Computed values

Crystal  System  Method  Remark  Solute energy at the most stable free-surface site on either side of the fracture, relative to substitutional solution in bulk Rh (negative = segregates) [eV]
Si solute atom at the [1-10]-axis Σ11 symmetric tilt CSL boundary on the (113) plane of fcc Rh  solute coverage of one atom per 0.84 nm²  r²SCAN  not checked against measurements  -0.85